Relaxed structures from a DFT study of In on Hf's site near the interface of amorphous HfO2 on amorphous InGaZnO4

They can include metastable forms and reference structures, such as a clean host or a free molecule. Learned potentials proposed many of the starting structures, and made any amorphous part.

A periodic cell (Ga40Hf79In41O320Zn40, net moment 1 μB), relaxed in HSE06:
520
Lattice="11 11 0 -11 11 0 0 0 26.3517" pbc="T T T"
O -4.933 8.411 0.103
O 6.05 8.412 0.117
O -3.073 12.066 0.053
O 7.88 12.064 0.065
In -9.277 9.317 0.247
In 1.716 9.319 0.241
O 4.353 5.734 0.425
O 4.372 16.723 0.428
O -5.813 11.099 0.485
O 5.186 11.087 0.475
Ga 0.87 4.329 0.72
O -7.561 8.279 0.66
O 3.431 8.285 0.661
Ga 0.861 15.322 0.713
In -1.455 2.146 0.897
O -0.605 5.608 0.873
In -1.396 13.095 0.924
O -0.613 16.591 0.867
Zn -5.781 13.036 1.02
Zn 5.237 13.024 1.01
O 0.192 7.974 1.12
O 0.201 18.962 1.128
O -3.323 9.788 1.503
O 7.664 9.789 1.522
Zn -4.027 7.485 1.59
Zn 6.968 7.47 1.587
O -3.812 5.42 1.687
O -3.816 16.404 1.685
In -6.159 9.567 1.809
In 4.846 9.565 1.814
In -1.291 9.531 1.872
O -10.258 10.289 1.857
O 0.75 10.294 1.858
In -9.123 12.036 1.92
In 1.899 12.031 1.918
In -1.298 20.531 1.867
O 0.768 2.844 1.994
O 1.843 5.37 1.979
Zn -3.73 11.599 2.045
O 0.749 13.82 1.978
O 1.842 16.357 1.976
Zn 7.277 11.599 2.076
Ga -1.994 5.512 2.212
In 3.632 6.607 2.194
O -7.363 13.148 2.215
O 3.649 13.152 2.208
Ga -1.998 16.5 2.21
In 3.637 17.604 2.19
O -2.223 7.448 2.315
O -2.223 18.437 2.303
O -4.394 13.414 2.388
O 6.607 13.421 2.384
Ga 0.649 6.767 2.459
Ga 0.655 17.759 2.466
O -1.762 3.672 2.627
O -1.759 14.659 2.632
O -1.74 11.861 2.668
O 9.254 11.892 2.669
O 5.349 7.747 2.776
O -5.649 7.751 2.773
O -7.797 10.438 2.819
O 3.213 10.442 2.828
Zn 2.949 3.778 2.912
Zn 2.964 14.783 2.904
Zn -4.805 15.215 2.938
Zn 6.201 15.22 2.928
O 1.983 7.827 3.107
O 1.988 18.822 3.11
O -5.142 10.839 3.385
O 5.86 10.844 3.401
O 4.495 4.903 3.47
O 4.504 15.905 3.468
O -0.539 5.929 3.625
Ga -9.366 9.613 3.569
Ga 1.638 9.615 3.571
O -0.538 16.921 3.624
Zn -6.761 11.921 3.709
Zn 4.247 11.931 3.716
In 0.101 3.852 3.789
Zn -2.85 13.452 3.844
In 0.106 14.845 3.784
O -0.704 9.292 3.928
Zn 8.161 13.461 3.851
O -0.713 20.293 3.924
O -9.785 11.61 4.095
O 1.224 11.61 4.096
O -3.352 5.996 4.545
In -1.897 7.6 4.515
O -3.351 16.998 4.534
In -1.897 18.597 4.513
O 1.986 4.025 4.591
In -0.805 11.371 4.596
In 10.19 11.37 4.596
O 1.993 15.016 4.58
In -5.218 7.192 4.743
In 5.781 7.199 4.746
Ga -4.159 10.386 4.841
Ga 6.842 10.385 4.858
O 3.674 6.862 4.956
O -3.724 8.653 4.977
O 7.277 8.652 4.981
O -4.227 14.294 5.028
O 6.781 14.283 5.042
O 3.676 17.851 4.952
O -0.801 2.654 5.193
O -2.826 11.679 5.232
O 8.178 11.671 5.248
O -0.789 13.645 5.19
O -8.952 9.437 5.421
O 2.054 9.438 5.426
O -7.259 12.696 5.393
O 3.749 12.702 5.404
In 3.618 4.868 5.55
In 3.621 15.857 5.551
Ga -3.753 4.825 5.908
Ga -3.751 15.832 5.897
Ga -8.008 8.035 6.129
Ga 3 8.041 6.144
In -8.99 11.629 6.087
In 2.018 11.623 6.086
Zn -5.571 13.169 6.056
Zn 5.44 13.16 6.077
O -5.375 5.626 6.311
O 5.63 5.635 6.309
O -5.025 11.099 6.317
O 5.979 11.096 6.336
O -1.09 7.506 6.452
O -0.044 10.753 6.492
O -1.09 18.504 6.456
O -0.043 21.756 6.5
O -6.26 8.495 6.712
O 4.749 8.495 6.724
Zn 0.373 8.803 6.757
Zn 0.372 19.803 6.765
Ga -0.367 3.06 6.941
Ga -0.368 14.06 6.938
Ga -3.271 11.988 7.084
Ga 7.746 11.982 7.101
O 0.059 4.774 7.435
O -2.684 4.906 7.412
O 1.808 7.447 7.389
O 0.059 15.772 7.433
O -2.683 15.911 7.4
O 1.807 18.435 7.375
Ga -6.136 10.166 7.46
Ga 4.871 10.162 7.481
O 1 1.938 7.591
O 3.278 4.534 7.563
Ga -1.251 6.102 7.579
O 0.996 12.93 7.592
O 3.281 15.522 7.567
Ga -1.247 17.104 7.588
Zn -5.468 6.987 7.722
Zn 5.559 6.991 7.73
O -7.879 10.719 7.69
O 3.124 10.713 7.697
O -4.535 13.262 7.696
O 6.483 13.252 7.717
O -1.801 2.182 7.78
O -1.814 13.184 7.76
Zn 1.729 5.628 8.098
O -2.554 10.611 8.072
O 8.46 10.602 8.084
Zn 1.732 16.623 8.094
In -0.616 11.4 8.427
In 10.398 11.395 8.448
O -3.844 7.323 8.689
O 7.181 7.318 8.704
O 0.573 9.554 8.828
O 0.584 20.537 8.83
In -3.194 3.467 8.946
In -3.212 14.476 8.921
O -5.267 10.44 9.023
O 5.744 10.427 9.044
Zn 2.042 13.28 9.14
Zn 1.992 2.305 9.175
Ga 4.191 4.567 9.249
O 4.498 6.463 9.249
O -0.802 6.695 9.319
In -3.47 9.229 9.269
In 7.55 9.227 9.295
Ga -8.644 10.033 9.255
Ga 2.354 10.01 9.255
Ga 4.205 15.554 9.253
O 4.484 17.458 9.254
O -0.774 17.682 9.333
Zn -5.519 12.414 9.445
Zn 5.526 12.406 9.47
O 3.942 13.706 9.538
O -7.083 13.723 9.556
O -7.393 8.934 10.014
O 3.619 8.927 10.009
O -4.907 15.509 9.993
O 6.102 15.513 9.997
O 2.389 5.425 10.113
Ga -0.133 8.345 10.05
O 2.374 16.425 10.104
Ga -0.121 19.344 10.066
O -8.874 11.514 10.256
O 2.148 11.495 10.259
O -3.841 12.983 10.279
O 7.195 12.977 10.314
O -0.869 0.898 10.411
O -0.924 11.944 10.384
In -4.706 6.636 10.536
Ga 3.144 7.159 10.534
Ga 3.129 18.163 10.539
In 6.314 6.626 10.551
O -1.748 9.052 10.597
O -2.024 14.99 10.61
O -1.738 20.028 10.615
O -2.03 3.989 10.666
Ga -1.432 5.725 10.78
Ga -1.407 16.715 10.792
O 1.314 2.819 10.941
O 1.356 13.773 10.929
O 1.37 7.938 11.042
O -4.548 8.811 11.083
O 6.461 8.787 11.094
Ga -6.12 9.869 11.117
Ga 4.902 9.858 11.104
O 1.367 18.92 11.072
O -5.987 11.693 11.284
O 5.017 11.681 11.292
In -2.685 11.704 11.358
In 8.396 11.751 11.431
Zn 0.642 11.681 11.529
Ga 1.657 4.467 11.65
O -2.873 6.486 11.608
Zn -10.317 11.657 11.628
In -7.632 12.892 11.562
In 3.385 12.873 11.553
Ga 1.688 15.429 11.619
O -2.848 17.46 11.63
Zn -4.224 14.39 11.688
Zn 6.84 14.414 11.712
O -0.034 5.343 11.883
O 4.528 6.748 11.856
O -6.479 6.762 11.862
O -0.025 16.218 11.9
O 3.479 14.945 12.126
O 3.424 3.94 12.209
In -1.06 3.322 12.541
In -2.443 8.493 12.538
O 0.324 10.018 12.541
In -1.155 14.271 12.471
In -2.407 19.504 12.567
O 0.243 20.962 12.586
O -6.791 9.443 12.797
O 4.232 9.433 12.791
Ga 4.448 5.245 12.874
Ga 1.046 8.378 12.921
O -3.055 13.201 12.882
O 7.96 13.238 12.933
Ga 4.441 16.252 12.873
O -2.941 10.545 13.001
O 8.007 10.554 13.028
Ga 1.028 19.351 12.957
O -4.839 15.542 13.142
O -0.249 1.588 13.221
O -8.411 11.983 13.224
O -0.199 12.62 13.194
O 6.162 15.564 13.165
O 2.673 12.074 13.325
O 1.987 6.762 13.419
O -0.634 7.591 13.374
O 1.989 17.746 13.447
O -0.629 18.498 13.355
O 1.015 4.016 13.547
Zn -5.491 8.312 13.5
Zn 5.56 8.333 13.505
O 1.187 14.966 13.584
Zn -3.312 5.853 13.684
Zn -3.272 16.824 13.706
O -3.789 7.69 13.842
O 7.246 7.674 13.852
Zn -0.666 10.762 13.947
O -1.68 4.724 13.993
Zn 10.392 10.794 14.04
O -1.617 15.637 13.99
Hf 0.189 5.823 14.13
Zn -7.768 10.384 14.143
Zn 3.277 10.373 14.135
Hf 0.214 16.758 14.123
In 1.518 2.201 14.446
Hf 1.46 13.18 14.453
Hf -3.545 11.988 14.614
Hf 7.46 11.998 14.63
O 4.254 5.565 14.7
O 1.857 8.912 14.725
O 4.211 16.54 14.698
O 1.824 19.897 14.763
O -5.282 13.268 15.077
O 5.686 13.287 15.087
Hf 3.001 7.196 15.213
O -6.287 8.216 15.333
O 4.733 8.256 15.333
Hf 2.97 18.183 15.259
O -1.987 10.913 15.363
O 8.994 10.93 15.409
Hf -5.378 15.243 15.407
Hf 5.599 15.259 15.402
O 0.7 11.353 15.51
O -10.32 11.373 15.602
O -3.686 16.185 15.65
O -3.743 5.265 15.715
O -4.868 10.842 15.723
O 6.118 10.863 15.739
O -2.511 13.373 15.699
O 8.508 13.409 15.726
O 1.641 5.754 15.779
O 2.915 13.669 15.845
O 1.636 16.705 15.813
O -7.963 13.693 15.881
O 0.15 13.813 15.942
O -0.808 17.036 15.913
O -0.795 6.045 15.962
O 0.192 2.887 16.101
O -7.616 10.758 16.061
O 3.364 10.773 16.053
Hf -1.92 4.366 16.159
Hf -1.834 15.301 16.179
Hf -6.425 12.267 16.527
Hf 4.547 12.285 16.531
Hf -0.975 1.185 16.619
Hf -0.963 12.184 16.56
Hf -9.681 9.757 16.735
Hf 1.344 9.772 16.689
Hf -5.154 9.053 16.766
Hf 5.86 9.066 16.785
O -3.465 8.096 16.908
O 7.525 8.055 16.941
O 2.432 7.878 17.107
O -0.151 8.295 17.121
O 2.413 18.869 17.146
O -0.184 19.275 17.144
O 5.349 15.266 17.341
Hf 0.681 6.477 17.423
O -5.598 15.289 17.354
Hf 0.599 17.42 17.436
Hf 1.894 3.311 17.511
Hf 1.766 14.354 17.483
O -0.097 4.242 17.575
O -0.116 15.356 17.644
O -0.52 10.619 17.818
O 10.464 10.606 17.841
O -5.888 7.414 17.914
O 5.105 7.426 17.915
O -2.695 15.649 17.949
O -2.7 4.598 17.964
Hf -4.282 6.09 18.143
Hf -1.941 8.756 18.112
O -5.098 12.471 18.06
O 5.855 12.474 18.06
Hf -1.953 19.761 18.142
Hf -4.255 17.126 18.166
O 2.27 10.259 18.345
O -1.664 13.01 18.278
O -7.468 13.247 18.294
O 3.464 13.267 18.265
O -1.663 1.948 18.353
O -8.721 10.256 18.37
O 2.135 5.126 18.516
O -5.876 9.924 18.525
O 5.102 9.927 18.527
O 2.1 16.152 18.548
O -3.003 10.398 18.583
O 7.947 10.39 18.584
O 1.097 1.959 18.679
O 1.025 12.976 18.655
Hf -7.445 8.503 19.018
Hf 3.553 8.499 19.005
O -0.392 5.975 19.211
O -2.874 7.156 19.151
Hf -5.728 14.213 19.171
Hf 5.208 14.203 19.168
O -2.872 18.203 19.215
Hf -1.172 3.729 19.323
Hf -1.172 14.803 19.29
O -0.41 17.145 19.321
O 1.656 7.714 19.622
Hf -1.331 11.466 19.613
O -5.169 5.272 19.694
Hf 9.668 11.376 19.685
Hf -8.403 11.829 19.703
Hf 2.545 11.832 19.68
O -5.156 16.306 19.71
O 1.675 18.78 19.699
Hf -4.67 11.24 19.756
Hf 6.307 11.247 19.763
O -1.007 8.772 19.961
O -1.013 19.987 19.981
O -4.12 13.522 20.196
O 6.829 13.502 20.193
Hf 1.396 5.719 20.35
O -6.398 12.264 20.395
O 4.543 12.265 20.378
Hf 1.38 16.777 20.368
O -2.352 4.753 20.527
O -2.372 15.792 20.518
O -7.98 9.916 20.628
O 2.974 9.898 20.607
O 0.492 11.123 20.576
O -10.466 11.168 20.638
O 0.451 3.983 20.695
O -6.733 7.583 20.659
O 4.25 7.588 20.654
O -1.292 13.221 20.736
O 0.416 15.05 20.725
O -1.289 2.179 20.785
O -6.807 14.815 20.791
O 4.15 14.822 20.797
Hf -1.741 6.689 20.852
O -2.862 11.157 20.924
O 8.093 11.165 20.946
Hf -1.742 17.686 20.914
Hf 0.789 9.085 21.005
Hf 0.808 20.12 21.05
O -4.988 9.901 21.443
O 5.979 9.906 21.449
O -8.692 12.979 21.403
O 2.249 12.978 21.386
Hf 4.682 5.712 21.591
Hf 4.659 16.712 21.596
O 0.171 6.95 21.686
O 0.162 18.035 21.75
Hf -3.473 3.552 21.756
O -3.071 7.796 21.847
Hf -3.428 14.564 21.764
Hf 0.41 2.201 21.875
Hf 0.368 13.259 21.884
O -3.073 18.819 21.887
O 2.552 5.891 21.961
O 2.541 16.927 21.984
Hf 4.176 9.208 22.247
O -4.503 5.206 22.279
Hf -6.798 9.219 22.262
Hf -6.842 13.325 22.331
Hf 4.114 13.32 22.321
O -4.486 16.208 22.292
Hf -3.079 9.751 22.377
Hf 7.891 9.769 22.413
O 2.062 8.645 22.572
O -0.904 9.516 22.551
O 2.091 19.683 22.609
O -0.934 20.556 22.583
O -2.064 5.595 22.846
O 4.023 11.212 22.839
O -2.06 16.588 22.847
O -6.928 11.219 22.853
O -4.8 13.437 22.899
O 6.147 13.428 22.889
O -5.91 7.379 23.09
O 5.086 7.377 23.081
O 4.16 4.274 23.211
O -2.219 13.852 23.234
O 4.137 15.278 23.215
O -2.307 2.879 23.265
Hf 1.537 6.921 23.421
O 0.594 11.819 23.441
Hf 1.54 17.958 23.45
O 0.619 0.797 23.464
O 0.396 3.367 23.519
O 0.432 14.402 23.531
Hf -3.743 6.708 23.552
Hf -3.755 17.715 23.57
O -2.473 11.09 23.998
O 8.505 11.102 24.032
O -3.735 8.751 24.097
O 7.235 8.759 24.124
Hf -1.317 4.405 24.338
O -7.733 13.104 24.303
O 3.253 13.098 24.297
Hf -1.304 15.417 24.343
Hf -0.583 10.392 24.354
Hf 10.396 10.41 24.383
O -7.016 9.266 24.504
O 3.956 9.256 24.489
O 0.094 6.011 24.569
O -4.861 11.314 24.595
O 6.115 11.307 24.578
Hf -3.633 12.97 24.559
Hf 7.3 12.993 24.584
O 0.1 17.02 24.587
O 2.955 6.336 24.678
O 2.962 17.34 24.696
O -5.101 5.843 24.888
O 0.63 8.62 24.885
Hf -6.862 11.238 24.882
Hf 4.121 11.225 24.866
O -5.111 16.854 24.899
O 0.622 19.629 24.898
Hf 1.202 2.053 25.007
Hf 1.203 13.048 24.997
Hf 3.988 4.354 25.174
O -2.493 6.348 25.239
Hf 3.986 15.356 25.176
O -2.492 17.368 25.235
Hf -6.409 7.421 25.313
Hf 4.576 7.422 25.319
O -2.805 14.637 25.522
O -2.774 3.607 25.598
O 5.549 14.079 25.746
Hf -0.832 7.267 25.845
Hf -3.7 10.011 25.774
Hf 7.278 10.024 25.793
O -5.464 14.095 25.774
O -0.205 0.802 25.926
O -0.266 3.331 25.933
O -1.686 9.231 25.869
O -0.184 11.767 25.909
O -0.283 14.307 25.931
Hf -0.836 18.273 25.858
O -1.694 20.241 25.896
O 2.246 3.689 25.997
O 2.241 14.686 25.997
O -8.619 11.37 26.122
O 2.386 11.371 26.12
Zn -4.166 4.807 26.246
Zn -4.196 15.779 26.252
